Computed values

At the r2SCAN meta-GGA level, Sr2HfTiO6 (Amm2) shows a volume of 13 Å³/atom.
According to SevenNet-l3i5 (machine-learned potential), Hg$_{4}$CdTe$_{5}$ (I$\bar{4}$m2, tetragonal) has a volume of 37 Å³/atom.
According to r2SCAN meta-GGA, Pt$_{2}$Ni$_{2}$GeSi$_{3}$ (Pm, monoclinic) has a volume of 14 Å³/atom.
At the LAK level, NbTaC$_{2}$ (P4/mmm, tetragonal) shows a volume of 11 Å³/atom.